Compound & Space group & Method & Result \\
\hline
RhRb₂H₇ & Fmm2 & r2SCAN & total magnetic moment per atom 0.00 μB/atom \\
ordered Zr₀.₇₅Ti₀.₂₅O₂ & Pc & r2SCAN & volume 11.2 Å^3/atom \\
N3S3Cl3 & R3m & r²SCAN+D4 & calculated Eg 3.06 eV \\
AgPtY₂ & Fm-3m & r2SCAN & density ρ 8.99 g/cm^3; energy relative to competing phases 36 meV per atom; cohesive energy per atom 5.01 eV per atom; total density of states (TDOS) at EF 0.61 per eV per atom \\